Calculated properties

We ran DFT-LDA on the Ca-Sc-Cu-Pb compound CaScCu2Pb2 (space group P-3m1) (+1.5% biaxial strain parallel to (0001)) and found that its cell volume per atom is 20.8 Å³ per atom. When CaK2IBr3 (space group Cm) (uniaxial strain ε = +3% along [010]) is calculated with r²SCAN, the total energy per atom referenced to zero strain is 2.886 meV per atom and the uniaxial stress (tension positive) is 0.872 GPa. We ran HSE on platinum (Pt) (space group Cmcm) and found that its calculated Eg is 0.00 eV. As measured, Pt (Fm-3m) has a band gap of 0 eV (a metal, no gap). When Y2SH4 (space group R-3m) is calculated with DFT-LDA, the calculated direct band gap is 0.880 eV. When the Sc-Mo-V compound ScMoV4 (space group F-43m) is calculated with HSE, the cell volume per atom is 14.9 Å³ per atom. We ran PET-MAD-S 1.6 (machine-learned potential) on BeHg2Te3 (space group P3m1) and found that its cell volume per atom is 31.1 Å³ per atom. We ran GGA-PBEsol on the barium iridium oxide Ba2IrO4 (space group I4/mmm) (+1% biaxial strain parallel to (110)) (remark: without LO-TO splitting) and found that its highest optical phonon frequency at Γ is 589 cm⁻¹. We ran rVV10 on Sn3GeSe4 (space group Pm) (uniaxial strain ε = -0.75% along [010]) (remark: without LO-TO splitting) and found that its highest optical phonon frequency at Γ is 191 cm⁻¹.